According to RPBE, Zn at the fcc Cu Σ7(111) twist grain boundary (1.16 nm² per solute atom) (remark: the same calculation in r2SCAN missed its lab check) has a solute binding energy at the most stable site relative to a substitutional site in bulk Cu, negative if bound of -0.05 eV.